Task: estimate the DD-RSH-CAM with spin-orbit coupling result for CdSbS2Cl (space group Pnma).
Answer: calculated DD-RSH-CAM minimum direct gap minus fundamental gap 0.10 eV

Q: What does DD-RSH-CAM with spin-orbit coupling give for CaZn(CO₃)₂ (space group R32, #155)?
A: The calculated DD-RSH-CAM minimum direct gap minus fundamental gap is 0.22 eV.

Q: What does DD-RSH-CAM with spin-orbit coupling give for Tl3SbS3 (space group R3m)?
A: The calculated DD-RSH-CAM minimum direct gap minus fundamental gap is 0.25 eV.

Q: What does DD-RSH-CAM with spin-orbit coupling give for Cs3BiCl6 (space group P21/c)?
A: The calculated DD-RSH-CAM minimum direct gap minus fundamental gap is 0.02 eV.

Task: estimate the DD-RSH-CAM with spin-orbit coupling result for Mg₂ZnP₂ (space group P3m1, #156).
Answer: calculated DD-RSH-CAM minimum direct gap minus fundamental gap 0.59 eV

Q: What does DD-RSH-CAM with spin-orbit coupling give for orthorhombic GeS?
A: The calculated DD-RSH-CAM minimum direct gap minus fundamental gap is 0.07 eV.

Q: What does DD-RSH-CAM with spin-orbit coupling give for Li₆BiH₂I (space group P6₃/mmc, #194)?
A: The calculated DD-RSH-CAM minimum direct gap minus fundamental gap is 0.16 eV.

Q: What does DD-RSH-CAM with spin-orbit coupling give for ThTiO₄ (space group I4₁/a, #88)?
A: The calculated DD-RSH-CAM minimum direct gap minus fundamental gap is 0.12 eV.

Task: estimate the DD-RSH-CAM with spin-orbit coupling result for Li₅Lu₅Mg₂O₁₂ (space group F222, #22).
Answer: calculated DD-RSH-CAM minimum direct gap minus fundamental gap 0.00 eV

Q: What does DD-RSH-CAM with spin-orbit coupling give for KTl₃Cl₄ (space group P4/mmm, #123)?
A: The calculated DD-RSH-CAM minimum direct gap minus fundamental gap is 0.30 eV.

Q: What does DD-RSH-CAM give for Na₂LiAlF₆ (space group P2₁/c, #14)?
A: The calculated DD-RSH-CAM minimum direct gap minus fundamental gap is 0.00 eV.

Task: estimate the DD-RSH-CAM with spin-orbit coupling result for ordered PbBr₀.₅Cl₁.₅ (space group Pmc2₁, #26).
Answer: calculated DD-RSH-CAM minimum direct gap minus fundamental gap 0.12 eV

Q: What does DD-RSH-CAM with spin-orbit coupling give for IrPS (space group Pca2₁, #29)?
A: The calculated DD-RSH-CAM minimum direct gap minus fundamental gap is 0.76 eV.

Task: estimate the DD-RSH-CAM with spin-orbit coupling result for SrSnS₂ (space group P2₁/c, #14).
Answer: calculated DD-RSH-CAM minimum direct gap minus fundamental gap 0.12 eV

Task: estimate the DD-RSH-CAM with spin-orbit coupling result for stannite-type Ag₂ZnGeS₄.
Answer: calculated DD-RSH-CAM minimum direct gap minus fundamental gap 0.00 eV

Task: estimate the DD-RSH-CAM with spin-orbit coupling result for Ca2PbCl6 (space group R-3m).
Answer: calculated DD-RSH-CAM minimum direct gap minus fundamental gap 0.29 eV

Task: estimate the DD-RSH-CAM with spin-orbit coupling result for KInS₂ (space group R3̄m, #166).
Answer: calculated DD-RSH-CAM minimum direct gap minus fundamental gap 0.18 eV

Q: What does DD-RSH-CAM with spin-orbit coupling give for Rb2NaP (space group P63/mmc)?
A: The calculated DD-RSH-CAM minimum direct gap minus fundamental gap is 0.00 eV.

Q: What does DD-RSH-CAM with spin-orbit coupling give for Ba₂PBr (space group P6₃/mmc, #194)?
A: The calculated DD-RSH-CAM minimum direct gap minus fundamental gap is 0.00 eV.

Task: estimate the DD-RSH-CAM with spin-orbit coupling result for Cs₃Bi (space group Fm3̄m, #225).
Answer: calculated DD-RSH-CAM minimum direct gap minus fundamental gap 0.45 eV

Task: estimate the DD-RSH-CAM with spin-orbit coupling result for CaLu2O4 (space group Fd-3m).
Answer: calculated DD-RSH-CAM minimum direct gap minus fundamental gap 0.09 eV

Task: estimate the DD-RSH-CAM with spin-orbit coupling result for Li₂CdGeSe₄ (space group I4̄2m, #121).
Answer: calculated DD-RSH-CAM minimum direct gap minus fundamental gap 0.00 eV

Task: estimate the DD-RSH-CAM with spin-orbit coupling result for CsGeI₃ (space group R3m, #160).
Answer: calculated DD-RSH-CAM minimum direct gap minus fundamental gap 0.01 eV

Q: What does DD-RSH-CAM with spin-orbit coupling give for ordered In₀.₅Ga₀.₅S (space group P6₃mc, #186)?
A: The calculated DD-RSH-CAM minimum direct gap minus fundamental gap is 0.00 eV.

Q: What does DD-RSH-CAM with spin-orbit coupling give for LuBi₂O₄I (space group P4/mmm, #123)?
A: The calculated DD-RSH-CAM minimum direct gap minus fundamental gap is 0.30 eV.

Q: What does DD-RSH-CAM with spin-orbit coupling give for BaPbBr₄ (space group Pmn2₁, #31)?
A: The calculated DD-RSH-CAM minimum direct gap minus fundamental gap is 0.08 eV.

Task: estimate the DD-RSH-CAM with spin-orbit coupling result for ordered Ga₀.₅Al₀.₅P (space group P4̄m2, #115).
Answer: calculated DD-RSH-CAM minimum direct gap minus fundamental gap 0.05 eV

Task: estimate the DD-RSH-CAM with spin-orbit coupling result for Rb₂BaMgBr₆ (space group Fm3̄m, #225).
Answer: calculated DD-RSH-CAM minimum direct gap minus fundamental gap 0.00 eV

Task: estimate the DD-RSH-CAM result for quartz (SiO₂) (space group P3₂21, #154).
Answer: calculated DD-RSH-CAM minimum direct gap minus fundamental gap 0.30 eV

Q: What does DD-RSH-CAM with spin-orbit coupling give for K₂SeBr₆ (space group Fm3̄m, #225)?
A: The calculated DD-RSH-CAM minimum direct gap minus fundamental gap is 0.35 eV.

Task: estimate the DD-RSH-CAM with spin-orbit coupling result for KMgBr₃ (space group Pnma, #62).
Answer: calculated DD-RSH-CAM minimum direct gap minus fundamental gap 0.00 eV

Task: estimate the DD-RSH-CAM result for KH (space group Fm-3m).
Answer: calculated DD-RSH-CAM minimum direct gap minus fundamental gap 0.00 eV